DFT results

1. hexagonal MgPtGa (P-6m2, hexagonal): MACE-MPA-0 (machine-learned potential) energy per atom referenced to the I4mm structure -56.55 meV per atom